Simulation summary

amorphous InGaZnO4 of low density (5.53 g/cm³), O atom (bonded to 1 In, 1 Ga and 2 Zn; 3.66 Å from the defect) at interstitial H (charge -1; as H on metal; nearest metals Zn at 1.8 Å, In at 1.9 Å, Zn at 2.5 Å, Ga at 2.8 Å and In at 3.1 Å) | r²SCAN (remark: such values missed their lab check; a learned potential made the glass; usually not the lowest form at this charge) | ¹⁷O NMR quadrupolar coupling parameter C_Q 3.62 MHz | η_Q 0.69